Calculated properties

Crystal  Case  Theory  Remark  Result
electron-induced loss of a singly charged bromine cation from gas-phase SnBr2 leaving neutral SnBr and 2 free electrons  -  PBE0-D3(BJ)//ωB97X-D3(BJ)  not checked against measurements  thermochemical threshold energy at 0 K 15.11 eV
otherwise Br-terminated Si(001)-(2×1)  reaction SiHCl3(g) → SiHCl2* + Cl* (dissociative adsorption) at the two atoms of one dimer (bare Si and bare Si), 2.36 nm² supercell  transition-state theory on HSE06-D3(BJ)//r2SCAN+rVV10 with a ωB97M-V cluster correction  r2SCAN+rVV10 missed its lab check on barriers  log10 of the rate constant of crossing the barrier in s⁻¹ (from the adsorbed state, 800 °C) 10.1; log10 of the rate constant of crossing the barrier in s⁻¹ (from the adsorbed state, 1000 °C) 10.4
amorphous In2O3  O atom (neighbours In at 2.04 Å (which has 5 O), In at 2.12 Å (6 O), In at 2.13 Å (5 O); 2.6 Å from the defect) at an O vacancy (charge +2; the missing O was bonded to 4 In; nearest metals In at 2.3 Å, In at 2.5 Å, In at 2.5 Å, In at 2.6 Å and In at 3.1 Å), smeared by 1 eV, energy axis anchored to the peak position measured for ZnO  r2SCAN with a full core hole  not checked against measurements; a learned potential made the glass  peak cross-section of the O K-edge absorption (1st of 3 peaks) 1.05 Mb; peak cross-section of the O K-edge absorption (2nd of 3 peaks) 0.77 Mb; peak cross-section of the O K-edge absorption (3rd of 3 peaks) 0.42 Mb
interstitial N at the coincidence interface of C54 TiSi2(001) with bcc Ta(110)  one solute atom per 1.18 nm², matched at 6:15 surface cells, rotated by 10.7°, Ta strained by 1.6% and 0.2%, with a the shortest axis and c the longest  RPBE  not checked against measurements; an idealized interface, with no sites tried inside the Ta  segregation energy from an interstitial site in bulk TiSi2 (negative if bound) (most stable site) -3.10 eV